Q: What does r²SCAN give for the Rh-Co-Al compound Rh2CoAl [P4/mmm]?
A: The net magnetic moment μ is 0.78 μB per atom.

Task: estimate the r2SCAN+U result for BaCu8Mg2V6O26 [Pm].
Answer: net magnetic moment μ 0.00 μB per atom

Task: estimate the r²SCAN result for the Y-Ir-In-Ga compound YIrInGa4 [P4/mmm].
Answer: shear modulus 49.7 GPa, Young's modulus 128 GPa, Poisson's ratio ν 0.28, volumetric mass density 8.43 g/cm³, bulk modulus 98.8 GPa and universal elastic anisotropy index 0.18

Task: estimate the r²SCAN result for the niobium carbide Nb4C3 [R3m].
Answer: ratio of absorption cross-section to particle volume for a small sphere suspended in water at wavelengths of 400 to 700 nm 13 μm²/μm³ and ratio of absorption cross-section to particle volume for a small sphere suspended in water at wavelengths of 700 to 1350 nm 3.7 μm²/μm³

Task: estimate the r²SCAN result for BiMoO4Br [C2/m].
Answer: conduction-band effective mass at 7° from the c axis 1.1 m₀, electron effective mass along b 1.3 m₀ and m_e* (7° from a*) 5.4 m₀

Q: What does r²SCAN give for the Fe-Pd-Pt compound Fe2PdPt8 [C2/m]?
A: The mean Bader charge on iron atoms is 0.99 e, the mean Bader charge on palladium atoms is 0.13 e and the mean Bader charge on platinum atoms is -0.26 e.

Q: What does r²SCAN give for the silver cadmium fluoride Ag3Cd4F12 [Im-3]?
A: The average volume per atom is 15.8 Å3/atom.

Q: What does r²SCAN give for the Y-V-Sn compound YV6Sn4 [R-3m]?
A: The bulk resistivity times mean free path along the axis where the product is largest is 49.3 ×10⁻¹⁶ Ω m².

Task: estimate the r²SCAN result for the Ca-Au-Zn compound Ca8AuZn2 [Cm].
Answer: average QTAIM atomic volume of Ca 22.8 Å3, average QTAIM atomic volume of Au 62.6 Å3 and average QTAIM atomic volume of Zn 61.9 Å3

Task: estimate the r2SCAN+rVV10 result for the mercury neptunium iodide HgNp2I6 [P-31m].
Answer: net magnetic moment μ 0.00 μB per atom

Task: estimate the r2SCAN+U result for MgTiMo(PO4)3 [R3c].
Answer: first-neighbor distance r(P–O) 1.49 Å, first-neighbor distance r(Ti–O) 1.88 Å, first-neighbor distance r(Mo–O) 2.03 Å and first-neighbor distance r(Mg–O) 2.12 Å

Task: estimate the r²SCAN result for the Mn-Co compound Mn3Co [P4/mmm].
Answer: perceptual lightness L* 76, CIELAB a* (+ red, − green) 1, CIE b* -3 and CIELAB chroma 3

Q: What does r²SCAN give for the Pt-Cd compound PtCd [P4/mmm]?
A: The ε″ (interband, 3 eV) is 10 and the ε″ (interband, 5 eV) is 6.7.

Q: What does r2SCAN+rVV10 give for C10H13NO2S [P-1]?
A: The incompressibility is 10 GPa.

Task: estimate the r²SCAN result for cubic BaF2 [Fm-3m].
Answer: average QTAIM atomic volume of Ba 24.2 Å3 and average QTAIM atomic volume of F 16.6 Å3

Q: What does r²SCAN give for the La-Co-In compound La8Co2In3 [Pmn2_1]?
A: The In 5s electron count per atom (filled states) is 1.2, the normalized first moment of the occupied In 5s projected density of states about E_F is -5.38 eV, the In 5p electron count per atom (filled states) is 2.2 and the normalized first moment of the occupied In 5p projected density of states about E_F is -1.33 eV.

Q: What does r2SCAN+rVV10 give for La5Sb2Te2 [Cmce]?
A: The net spin magnetisation including spin-orbit coupling is 1.22 μB per formula unit.

Q: What does r2SCAN+rVV10 give for KCaGeBr5 [C2/c]?
A: The electron effective mass m* is 1.50 m₀.

Task: estimate the r²SCAN result for the strontium copper silicide SrCu2Si [R-3m].
Answer: strontium electric field gradient (V_zz) -6.76 ×10²¹ V/m², η_Q(Sr) 0.00, absolute value of eQV_zz/h at the strontium nucleus 49.8 MHz, highest Sr NQR frequency 8.31 MHz, copper electric field gradient (V_zz) 6.98 ×10²¹ V/m² and η_Q(Cu) 0.00

Q: What does r²SCAN give for NiScIO6 [P-31c]?
A: The electron effective mass in the ab plane is 2.4 m₀ and the m_e*[001] is 1.9 m₀.

Task: estimate the r²SCAN result for the Nb-Co-Rh-Cu compound NbCoRhCu [F-43m].
Answer: reflectivity at 450 nm 59 %, reflectivity at 550 nm 55 %, reflectivity at 633 nm 57 % and reflectivity at 650 nm 57 %

Task: estimate the r²SCAN result for the Zr-Ir-Pt compound Zr2IrPt5 [Pbam].
Answer: density of states at the Fermi level 0.40 per eV per atom

Task: estimate the r2SCAN+U+rVV10 result for Cs2NiGeBr6 [Fm-3m].
Answer: ΔE_f -1.22 eV per atom

Q: What does r²SCAN give for the calcium manganese cobalt phosphide CaMnCoP2 [I-4m2]?
A: The ε″ (interband, 3 eV) is 9.7 and the ε″ (interband, 5 eV) is 8.0.

Q: What does r²SCAN give for the Mg-Pd-Au compound MgPd3Au2 [P-62m]?
A: The total DOS at the Fermi energy calculated with SOC is 0.37 per eV per atom.

Q: What does r2SCAN+rVV10 give for the lanthanum manganese gallium selenide La3MnGaSe7 [P6_3]?
A: The elastic stiffness constant C11 is 93.2 GPa, the elastic stiffness constant C12 is 30.0 GPa, the elastic stiffness constant C13 is 44.9 GPa, the elastic stiffness constant C33 is 61.9 GPa and the elastic stiffness constant C44 is 32.5 GPa.

Task: estimate the r2SCAN+rVV10 result for Ba3PAt2 [C2/m].
Answer: average volume per atom 42.0 Å3/atom

Task: estimate the r²SCAN result for the calcium titanium sulfide CaTi4S8 [C2/m].
Answer: unscreened plasma frequency 2.55 eV, root-mean-square Fermi velocity 3.40 ×10⁵ m/s, λ × ρ_0 26.6 ×10⁻¹⁶ Ω m², ω_p,min 0.28 eV, ω_p,max 3.16 eV and product of bulk resistivity and mean free path (ρ_0λ) along the optimal axis 17.4 ×10⁻¹⁶ Ω m²

Task: estimate the r2SCAN+rVV10 result for the radium americium sulfide Ra2AmS6 [P4_2/nmc].
Answer: magnitude of the Am spin magnetic moment with spin-orbit coupling 5.33 μ_B and net spin magnetisation including spin-orbit coupling 4.85 μB per formula unit

Task: estimate the r²SCAN result for the iron tin phosphide Fe2SnP [Pmmn].
Answer: P 3p electron count per atom (filled states) 3.7 and normalized first moment of the occupied P 3p projected density of states about E_F -4.83 eV

Task: estimate the r²SCAN result for CaLaZnGe [F-43m].
Answer: Ge 4s electron count per atom (filled states) 1.5, normalized first moment of the occupied Ge 4s projected density of states about E_F -8.32 eV, Ge 4p electron count per atom (filled states) 3.4 and normalized first moment of the occupied Ge 4p projected density of states about E_F -2.01 eV

Task: estimate the r2SCAN+rVV10 result for Na2MnHfTe4 [P2/m].
Answer: largest sphere-integrated spin magnetisation 4.44 μ_B